With r2SCAN+D3(BJ)-ATM, we obtain for Sn2AlTi5 (I4/mcm) a density of states within about 0.4 eV of the Fermi level of 1.023 states/eV per atom.
With r2SCAN+rVV10, we obtain for the (11-20) surface of SrNiTeO6 (P312) (7.5 Å film) (remark: doubtful: the cells may be in different spin or electronic states, so their differences needn't come from the stated change) a surface energy of 1.6 J/m2.
With r2SCAN+D3(BJ)+SOC, we obtain for VZr2Se6 (R-3) a density of states within about 0.4 eV of the Fermi level of 0.457 states/eV per atom, a largest spin moment on one atom of 1.519 μB and a largest orbital moment on one atom, in size of 0.032 μB.
Calculations on IrMn2Hf3 (P4/mmm) with MACE-MPA-0 (machine-learned potential) yield a formation energy of -0.5 eV/atom.
With r2SCAN+D3(BJ)-ATM, we obtain for Bi substituting for Te in SnTeS4 (Pmn21) (1 in 4) (remark: doubtful: the moment doesn't fit the electron count, so bands are partly filled on this k-mesh) a net spin moment of the cell of 0.532 μB and a largest spin moment on one atom of 0.074 μB.
With GGA-PBEsol, we obtain for ScYSe2 (11-20) (R3m) (t_film = 5.7 Å) a surface energy of 1.1 J/m2.
Calculations on a Sn dopant on an As site (site 2 of 2) in Y8GeAs4S3 (R-3m) (1/8 substitution) with GGA-PBEsol yield a density of states within about 0.4 eV of the Fermi level of 0.248 states/eV per atom.
With DFT-LDA, we obtain for IrTaSi (110) (Pnma) (t_film = 6.5 Å) a calculated band gap of 0.0 eV.
With AM05, we obtain for AgAu (100) (Pmma) (t_film = 11.9 Å) a surface energy of 1.1 J/m2.
With AM05+U, we obtain for a neutral Ru-on-Fe antisite in FeRuMg2O6 (R3) (40 atoms/cell) (remark: doubtful: the moment doesn't fit the electron count, so bands are partly filled on this k-mesh) a calculated gap between filled and empty levels of 0.000 eV.
With PET-MAD-S 1.6 (machine-learned potential), we obtain for a W dopant on a Nb site in NbB2 (P-3m1) (1/18 substitution) a substitution energy of 2.0 eV.
With HISS, we obtain for a Ga dopant on an As site in InPd7Sb2As2 (C2/m) (1/8 substitution) a density of states within about 0.4 eV of the Fermi level of 0.272 states/eV per atom.
Calculations on Ga6P3AsSb2 (P3m1) with HSE yield a calculated widest gap near the Fermi level of 0.288 eV and a calculated gap between filled and empty levels of 0.288 eV.
With DFT-LDA, we obtain for MnFe2Ge (Fm-3m) a density of states within about 0.2 eV of the Fermi level of 1.038 states/eV per atom, a mean Fermi velocity of 1.352 10⁵ m/s, a spin polarisation near the Fermi level of 94.22 % and a largest spin moment on one atom of 2.405 μB.
Calculations on ScY2N3 (11-20) (P-3m1) (t_film = 5.0 Å) with PET-MAD-S 1.6 (machine-learned potential) yield a surface energy of 2.7 J/m2.
With HISS, we obtain for AuNaSe2 (010) (P21/c) (t_film = 8.4 Å) a calculated smallest direct gap of 0.941 eV.
Calculations on a film with its surfaces parallel to the (111) planes of Co6Hf2B (film thickness ~9 Å, plane indexed on the ordered lattice, Ni replacing the outermost Co atoms) with HSE yield a magnetic moment of 0.2 μB/atom.
Calculations on a neutral Sn-site vacancy (next to 1 Ge and 3 Sn) in Sn3Ge3Si2 (R3m) (32 atoms/cell) with HSE yield a density of states within about 0.4 eV of the Fermi level of 0.186 states/eV per atom.
With HSE, we obtain for a neutral Te-site vacancy (site 1 of 2) in GaLa5Te8 (I-4) (28 atoms/cell) a calculated widest gap near the Fermi level of 1.186 eV and a calculated gap between filled and empty levels of 0.000 eV.
With r2SCAN+D3(BJ), we obtain for HgCd4Se2Te3 (010) (R3m) (t_film = 4.5 Å) an electron affinity of 3.5 eV.
Calculations on an Al dopant on a B site in AgBC4N4 (P-43m) (1/4 substitution) with DFT-LDA (remark: doubtful: it includes the strain energy of another functional's geometry) yield a substitution energy of 0.5 eV.
Calculations on a neutral Ga-on-Si antisite in GaCoRuSi (F-43m) (32 atoms/cell) with r²SCAN yield a mean outward shift of the defect site's first shell of neighbours of 0.051 Å and a largest shift of a host atom of 0.054 Å.
With r²SCAN, we obtain for a neutral Au-site vacancy (next to 4 Ag and 8 Au) in AgAu2 (I41/amd) (24 atoms/cell) a mean outward shift of the defect site's first shell of neighbours of -0.039 Å and a largest shift of a host atom of 0.085 Å.
Calculations on an Al dopant on an In site (site 1 of 2) in In6ZnY (P4/mmm) (1/24 substitution) with r²SCAN yield a substitution energy of 0.4 eV.